Relaxed structures from a DFT study of the gas-phase oxidative addition Rh(hfac)(CO)2 + SiH2Cl2 → Rh(SiH2Cl)(hfac)Cl(CO)2; hfac: hexafluoroacetylacetonate

They can include metastable forms and fragments. Learned potentials proposed many of the starting structures.

A free molecule (7 C, 2 Cl, 6 F, 3 H, 4 O, 1 Rh and 1 Si atoms, singlet), relaxed in ωB97X-D3(BJ):
24
pbc="F F F"
Rh 0.221 0.754 1.281
C -0.267 0.99 3.087
O -0.592 1.136 4.158
C 2.034 0.209 1.674
O 3.096 -0.108 1.879
Cl -1.821 1.661 0.699
O -0.55 -1.335 1.077
C -0.832 -1.814 -0.035
C -0.547 -1.291 -1.32
H -0.884 -1.851 -2.188
C 0.194 -0.139 -1.533
O 0.69 0.685 -0.703
C 0.545 0.259 -2.985
F 0.099 1.495 -3.245
F 0.014 -0.574 -3.893
F 1.878 0.25 -3.149
C -1.543 -3.19 0.048
F -1.993 -3.618 -1.142
F -2.584 -3.126 0.886
F -0.68 -4.108 0.517
Si 0.625 3.039 1.186
H -0.196 3.798 2.148
H 0.506 3.485 -0.21
Cl 2.588 3.394 1.763
